First-principles data

Task: estimate the RPBE on rescaled rev-vdW-DF2 geometries result for subsurface interstitial N under the Mo(100) surface (the most weakly bound atom of an adsorbed layer of 5.0 N atoms/nm² (4 per cell), with the others left on the surface, most stable site 2.15 to 4.3 Å deep) (remark: the same calculation in rev-vdW-DF2 missed its lab check on pure metals).
Answer: energy relative to N on the surface 2.01 eV

Q: What does optB88-vdW on rev-vdW-DF2 geometries give for an ordered monolayer of the carboxylic acid C7H6O2 (R-COOH → RCOO* + ½ H2, R = phenyl) on bare WC(0001), ending in W (3.9 molecules/nm², 2 per cell) (remark: not checked against measurements; noisy by about 0.05 eV)?
A: The work function of the uncoated surface is 5.10 eV.

Task: estimate the r²SCAN+rVV10 result for HBr-dosed m-ZrO2(-111), initially clean, at an uptake of 10.5 HBr nm⁻² (surface area of 1.33 nm² per cell) (remark: a rebuilt layer, which a real surface needn't reach).
Answer: mean Bader charge before the modification (lifted surface O bonded to 3 H of the added atoms) -1.21 e and mean Bader charge after the modification (lifted surface O bonded to 3 H of the added atoms) -1.21 e

Task: estimate the r²SCAN on r²SCAN+rVV10 geometries result for an O atom (bonded to 2 Si of the surface) of adsorbed atomic O on (2×1)-reconstructed Si0.5Ge0.5(100) with each dimer atom capped by a single Cl (adsorbate coverage of 0.82 per nm²) (remark: one random arrangement of the alloy; a bond of the surface opens).
Answer: Bader charge of O (ground state) -1.64 e, Bader charge of O (with the core hole, counting its charge) -0.97 e and adsorbate's gain of Bader electrons with the core hole (which overstates the charge transfer) 0.34